Calculated properties

Compound	Space group	Case	Functional	Remark	Result
cubic Ni	#225	loosely packed step along the [11-2] direction on the (111) facet, stepped (132) face without reconstruction, monolayer steps, 4.9 Å terrace width, 6-coordinate Ni atom counting bonds up to 2.94 Å	DFT (PBEsol)	-	z − z_bulk (z along the outward normal of the vicinal surface) -0.14 Å; average change from bulk in the lengths of bonds to neighboring atoms -2.8 %; ε_d − E_F (occupied states only) -1.63 eV; magnetic moment on the atom 0.78 μ_B
tetragonal TiAl3	#139	(101) surface, Strukturbericht D0_22, 17.4 Å slab, 1×1 in-plane cell, relaxed, cleavage plane in a 0.87 Å interlayer gap, outermost layer Al on both faces, at one face, Al at 1.64 Å below the outermost atom	r2SCAN meta-GGA	r2SCAN probably overstates the clean faces' magnetism	outward displacement from the ideal bulk position 0.04 Å; lateral displacement relative to the bulk-terminated position 0.01 Å; q_Bader -0.27 e; nearest-neighbour Al-Al distance 2.657 Å; magnetic moment on the atom 0.02 μ_B
hexagonal TaN	#189	(10-10) surface, ε-phase structure, 18.0 Å slab, relaxed in the 1×1 cell, cut between atomic planes 1.50 Å apart, with Ta and N outermost on one side and Ta on the other, on the side cut with Ta outermost, for the N atom 0.12 Å below the outermost atom	r2SCAN meta-GGA	r2SCAN probably overstates the clean faces' magnetism; may depend on the slab's thickness	outward displacement from the ideal bulk position -0.02 Å; lateral displacement relative to the bulk-terminated position 0.01 Å; q_Bader -1.58 e; minimum N-Ta distance 2.069 Å; magnetic moment on the atom 0.03 μ_B
hexagonal MoP	#187	(10-11) surface, WC structure, slab thickness 16.8 Å, relaxed in a 1×1 cell, interlayer spacing 1.75 Å at the cut, Mo and P terminations on opposite surfaces, Mo-terminated side, P at a depth of 2.45 Å from the outermost atom	r2SCAN meta-GGA	r2SCAN probably overstates the clean faces' magnetism	outward displacement from the ideal bulk position 0.26 Å; lateral displacement relative to the bulk-terminated position 0.09 Å; q_Bader -0.93 e; minimum P-Mo distance 2.423 Å; magnetic moment on the atom 0.01 μ_B
cubic Ir	#225	step running along the [1-10] direction on the (110) facet, average over 7-fold coordinated Ir atoms (neighbors within 3.25 Å) on the stepped (5 5 -1) surface with 9.6 Å wide terraces and unreconstructed single-layer steps	DFT (PBEsol)	-	z − z_bulk (z along the outward normal of the vicinal surface) -0.15 Å; average change from bulk in the lengths of bonds to neighboring atoms -2.4 %; ε_d − E_F (occupied states only) -2.95 eV
hexagonal Y	#194	(11-20) surface, topmost Y site, optimized 1×1 slab, 16.6 Å thick, cut between layers with spacing d = 1.84 Å	r2SCAN meta-GGA	a lower, probably false magnetic state was set aside	outward displacement from the ideal bulk position -0.08 Å; lateral displacement relative to the bulk-terminated position 0.09 Å; nearest-neighbour Y-Y distance 3.491 Å
VN	Fm-3m	(110) surface, 15.9 Å slab, relaxed in the 1×1 cell, cut between atomic planes 1.45 Å apart, with V and N outermost on both sides, for the V atom 0.25 Å below the outermost atom	r2SCAN meta-GGA	a lower magnetic state may have been missed; in r2SCAN the structure is unstable, or nearly so, even before it's strained; may depend on the slab's thickness; r2SCAN probably overstates the clean faces' magnetism	outward displacement from the ideal bulk position -0.12 Å; lateral displacement relative to the bulk-terminated position 0.03 Å; q_Bader 1.48 e; minimum V-N distance 1.922 Å; magnetic moment on the atom 1.03 μ_B
GaP	F-43m	(111) surface, 18.9 Å slab, relaxed in the 1×1 cell, cut between atomic planes 2.36 Å apart, with Ga outermost on one side and P on the other, on the side cut with Ga outermost, for the outermost Ga atom	r2SCAN meta-GGA	may depend on the slab's thickness	outward displacement from the ideal bulk position -0.04 Å; lateral displacement relative to the bulk-terminated position 0.00 Å; q_Bader 0.66 e; minimum Ga-P distance 2.335 Å; magnetic moment on the atom 0.15 μ_B
cubic W	#229	step running along the [010] direction on the (100) facet, average over 9-fold coordinated W atoms (neighbors within 3.28 Å) on the stepped (901) surface with 14.2 Å wide terraces and unreconstructed single-layer steps	DFT (PBEsol)	-	z − z_bulk (z along the outward normal of the vicinal surface) -0.16 Å; average change from bulk in the lengths of bonds to neighboring atoms -2.1 %; ε_d − E_F (occupied states only) -2.05 eV
orthorhombic PtSi	#62	(101) surface, MnP-type, lattice axes b < a < c, slab thickness 16.3 Å, relaxed 1×1, cut between layers separated by 0.78 Å, Si outermost on each side, Si lying 0.28 Å under the outermost atom	r2SCAN meta-GGA	in r2SCAN the structure is unstable, or nearly so, even before it's strained	outward displacement from the ideal bulk position 0.11 Å; lateral displacement relative to the bulk-terminated position 0.11 Å; q_Bader 0.86 e; minimum Si-Pt distance 2.473 Å
HfSi2	Cmcm	(110) surface, C49 structure, axes c < a < b, 17.7 Å slab, relaxed in the 1×1 cell, cut between atomic planes 0.70 Å apart, with Si outermost on both sides, on one of the slab's two faces, for the Si atom 0.61 Å below the outermost atom	r2SCAN meta-GGA	r2SCAN probably overstates the clean faces' magnetism; may depend on the slab's thickness; the slab may have begun to change phase, so it may depend on the thickness	outward displacement from the ideal bulk position 0.10 Å; lateral displacement relative to the bulk-terminated position 0.38 Å; q_Bader -0.66 e; nearest-neighbour Si-Si distance 2.328 Å; magnetic moment on the atom 0.00 μ_B
cubic NiAl	#221	(210) surface, relaxed 1×1 slab with Ni and Al terminations, thickness 15.4 Å, interlayer spacing at the cut 0.64 Å, Ni-terminated side, Al at a depth of 0.42 Å from the outermost atom	r2SCAN meta-GGA	r2SCAN probably overstates the clean faces' magnetism	outward displacement from the ideal bulk position 0.06 Å; lateral displacement relative to the bulk-terminated position 0.02 Å; q_Bader 1.54 e; minimum Al-Ni distance 2.425 Å
MoSi2	-	step along [1-10] on the (110) surface, C11b structure, unreconstructed, one layer high, from the vicinal (3 3 -2) surface with terraces 11.7 Å wide, third lowest-energy edge termination in PBEsol at midway chemical potentials, whose least coordinated atom is Mo with 5 neighbours, with 1 fewer Si atom per period than the crystal and its terraces would have, for the Si atom with 9 neighbours within 3.13 Å	DFT (PBEsol)	-	z − z_bulk (z along the outward normal of the vicinal surface) 0.12 Å; average change from bulk in the lengths of bonds to neighboring atoms 0.6 %
hexagonal Zr	#194	(10-11) surface, slab thickness 17.3 Å, relaxed 1×1 surface cell, interlayer spacing at the cut 2.06 Å, Zr at a depth of 2.32 Å from the outermost atom	r2SCAN meta-GGA	r2SCAN probably overstates the clean faces' magnetism	outward displacement from the ideal bulk position 0.04 Å; lateral displacement relative to the bulk-terminated position 0.02 Å; nearest-neighbour Zr-Zr distance 3.102 Å; magnetic moment on the atom 0.01 μ_B
Rh2Si	Pnma	(001) surface, Co2Si-type structure, axes b < a < c, 22.1 Å slab, relaxed in the 1×1 cell, cut between atomic planes 0.80 Å apart, with Rh outermost on both sides, for the Rh atom 1.85 Å below the outermost atom	r2SCAN meta-GGA	r2SCAN probably overstates the clean faces' magnetism	outward displacement from the ideal bulk position -0.05 Å; lateral displacement relative to the bulk-terminated position 0.04 Å; q_Bader -0.68 e; minimum Rh-Si distance 2.342 Å
RuAl	Pm-3m	kink in the step along [1-11] on the (110) surface, unreconstructed, from the vicinal (6 5 -2) surface with kinks 8.6 Å apart and terraces 8.0 Å wide, the sort of kink that has 0.5 more Al atoms than the crystal and its terraces would have, for the Ru atom with 9 neighbours within 3.09 Å	DFT (PBEsol)	-	z − z_bulk (z along the outward normal of the vicinal surface) -0.07 Å; average change from bulk in the lengths of bonds to neighboring atoms -1.0 %; ε_d − E_F (occupied states only) -1.82 eV